| formula | symmetry | case | theory | remark | result |
|---|---|---|---|---|---|
| tetragonal AgMg2InTe4 | I-42m | n-type carriers | HSE06 + SOC | - | Seebeck coefficient at 600 K (doping 1e+18 per cm³) -366 μV/K; Seebeck coefficient at 600 K (doping 1e+19 per cm³) -189 μV/K; Seebeck coefficient at 600 K (doping 1e+20 per cm³) -105 μV/K |
| half-Heusler TaFeSb | F-43m | holes | r2SCAN + SOC | The undoped crystal's own electrons and holes change the coefficient by 10 μV/K or more up to 10¹⁸ per cm³ at 900 K, and the second set's often at heavier doping and lower temperature too. Those values hang on the gap, and on giving electrons and holes the same relaxation time. HSE06 gives these bands a gap of 1.57 eV | Seebeck coefficient at 600 K (doping 1e+18 per cm³) 755 μV/K; Seebeck coefficient at 600 K (doping 1e+19 per cm³) 557 μV/K; Seebeck coefficient at 600 K (doping 1e+20 per cm³) 361 μV/K; Seebeck coefficient at 600 K (doping 1e+21 per cm³) 181 μV/K |
| Ca3Sn2O7 | Cmc21 | electrons | r2SCAN + SOC | - | Seebeck coefficient at 600 K (doping 1e+18 per cm³) -482 μV/K; Seebeck coefficient at 600 K (doping 1e+19 per cm³) -287 μV/K; Seebeck coefficient at 600 K (doping 1e+20 per cm³) -117 μV/K |
| triclinic BaP8 | P-1 | n-type carriers | r2SCAN + SOC | The undoped crystal's own electrons and holes change the coefficient by 10 μV/K or more up to 10¹⁸ per cm³ at 900 K, and the second set's often at heavier doping and lower temperature too. Those values hang on the gap, and on giving electrons and holes the same relaxation time. r2SCAN usually makes a gap too narrow. HSE06 gives these bands a gap of 1.44 eV | Seebeck coefficient at 600 K (doping 1e+18 per cm³) -625 μV/K; Seebeck coefficient at 600 K (doping 1e+19 per cm³) -427 μV/K; Seebeck coefficient at 600 K (doping 1e+20 per cm³) -237 μV/K; Seebeck coefficient at 600 K (doping 1e+21 per cm³) -81 μV/K |